Calculated properties

- bare WC(0001), ending in W versus methylated amorphous SiO2 (a model of SiOCH), with 2.8 Si-CH3 and 1.4 OH per nm², initial uptake of tricarbonyl(2,3-dimethylbutadiene)ruthenium with no inhibitor, precursor partial pressure 10 Pa: transition-state theory on rev-vdW-DF2//r²SCAN+rVV10 (no better than guessing on published processes) (remark: this method missed its lab check on sticking probabilities; first steps on ideal surfaces, not a film's selectivity; one patch of a glass that a learned potential made; the limits are for a further step that takes 1 s or no time; the slab may have a lower form; this approach missed its lab check on selectivity; uptake on SiOCH may be too low; uptake on WC(0001) may be too high) lower end of the estimated range of log10 of the WC(0001) versus SiOCH uptake-rate ratio at 250 °C 12.6, lower end of the estimated range of log10 of the WC(0001) versus SiOCH uptake-rate ratio at 350 °C 11.6, upper limit of log10 of the uptake rate on WC(0001) over that on SiOCH at 250 °C 15.0, upper limit of log10 of the uptake rate on WC(0001) over that on SiOCH at 350 °C 14.0